Simulation summary

DFT (r2SCAN) predicts that a (201)-oriented surface of CaNb2O6 (calcium metaniobate) (Pnma) has an ionization potential (IP) of 6.42 eV.